[rev-vdW-DF2//r2SCAN+rVV10] Si(110) surface with each topmost Si atom bonded to one H atom, etch step (*Si)(*SiH)2Si• + C2F6(g) → (*Si)(*SiH)2SiF + CF3(CF2)(g) (the dangling bond taking F from C2F6), simulation cell of 1.25 nm² (remark: r2SCAN+rVV10 missed its lab check on barriers; semilocal DFT tends to lower or remove radicals' barriers): activation barrier (from the adsorbed state) = 0.87 eV, transition-state energy (relative to the separated reactants) = 0.70 eV, reverse barrier (from the adsorbed products) = 1.34 eV, overall barrier (largest rise from any state to a later one, desorption included) = 0.87 eV
[rev-vdW-DF2//r2SCAN+rVV10] hydroxylated α-cristobalite SiO2(101) (single silanols, 4.9 OH/nm²), reaction B-O-H* + ZnEt2 → B-O-ZnEt* + C2H6 (next cycle's ligand exchange; following O-H* + BCl3 → O-BCl2* + HCl and then O-BCl2* + H2O → O-BCl(OH)* + HCl and then O-BCl(OH)* + H2O → O-B(OH)2* + HCl; the grafted B is bonded to one O of the surface), in-plane supercell area of 1.63 nm² (remark: r2SCAN+rVV10 missed its lab check on barriers): activation barrier (from the adsorbed state) = 0.57 eV, transition-state energy (relative to the separated reactants) = 0.01 eV, reverse barrier (from the adsorbed products) = 1.51 eV, overall barrier (largest rise from any state to a later one, desorption included) = 0.57 eV
[HSE06-D3(BJ)//r2SCAN+rVV10 with a ωB97M-V cluster correction] Ge(100)-(2×1):H with one H per dimer atom, etch step (*Ge)2(*GeH)GeF + HCl(g) → (*Ge)2GeClF + *GeH2 (HCl breaking the Ge-Ge dimer bond), simulation cell of 1.28 nm² (remark: r2SCAN+rVV10 missed its lab check on barriers): activation barrier (from the adsorbed state) = 1.76 eV
[RPBE//r2SCAN+rVV10] β-Si3N4(0001) passivated by 6.0 NH2 and 6.0 NH per nm², etch step (*N)2SiF2 + Cl2(g) → (*N)SiClF2 + *NCl (Cl2 breaking the Si-N back bond; once the site has reacted with 1 HF; the site also has a dative bond to *NH2), surface area of 1.50 nm² per cell (remark: r2SCAN+rVV10 missed its lab check on barriers; a higher saddle may lie on the way; a lower path may exist): activation barrier (from the adsorbed state) = 1.89 eV, transition-state energy (relative to the separated reactants) = 1.96 eV